Calculations on a free-standing (100) film of 8 cation layers cut from polar orthorhombic (Pca21) Hf0.5Zr0.5O2 (polar axis c, Hf and Zr in alternate planes, with 2 H2O taken up on each face per 26 Å² cell) with PBEsol on r2SCAN+rVV10 geometries (remark: not checked against measurements) yield an E − E_ref (ref.: bulk monoclinic P21/c with isolated H2O at 0 K) of 18.8 meV per cation and an E(parent bulk) − E(monoclinic P21/c bulk) of 55.2 meV per cation.
With PBEsol on r2SCAN+rVV10 geometries, we obtain for a substrate-free HfO2 film 6 cation layers thick, cut parallel to the (110) plane of the tetragonal P42/nmc crystal (planes indexed using lattice constants 3.6, 3.6, 5.2 Å, after adsorption of 2 H2O on each face of the 26 Å² cell) (remark: not checked against measurements; it may have no barrier to the lower form; only metastable) an E − E_ref (ref.: bulk monoclinic P21/c with isolated H2O at 0 K) of 45.9 meV per cation.
With one-shot HSE06 on r2SCAN+rVV10 orbitals and geometries, we obtain for an M-phase (P21/c) ZrO2 (-111) film with 5 layers of metal ions and vacuum on both sides (44 Å² surface cell, 5 H2O added to each of the top and bottom faces) (remark: not checked against measurements) an E − E_ref (ref.: bulk monoclinic P21/c with isolated H2O at 0 K) of -146.7 meV per cation.